Computed values

Within HSE06@PBE, K2SnCl6 (P21/c) (+2.4% biaxial strain in the (010) plane) is found to have a calculated band gap of 4.26 eV.
Within HSE06 hybrid DFT, Li2AgBi (Fm-3m) is found to have a calculated band gap of 0.00 eV.
Within AM05, In5Sc3N8 (P-42m) is found to have a calculated band gap of 1.17 eV.
Within HSE06+D3(BJ), BiSbS2I2 (Pmn21) (uniaxial strain ∥ [100]: +1%) is found to have a calculated band gap of 2.30 eV.
Within DFT-LDA, BaSnO2 (P4mm) is found to have a calculated band gap of 1.01 eV.
Within r2SCAN meta-GGA, Ge5STe4 (Cm) (-1.2% biaxial strain in the (001) plane) is found to have a calculated band gap of 0.59 eV.
Fe2Pt3Pd3 (P4mm) (-2.25% (001) biaxial strain, out-of-plane dimension fixed) was studied in DFT (PBE), where its calculated band gap equals 0.00 eV.
SiGe (C2/c) (under an applied pressure of 1 GPa) was studied in HSE06@PBE, where its calculated band gap equals 1.05 eV. When Si0.5Ge0.5 (alloy, amorphous) is measured, the optical gap is 1.43 eV (film, hydrogenated a-Si,Ge:H, about 50 at.% Ge, magnetron sputtered, Tauc plot).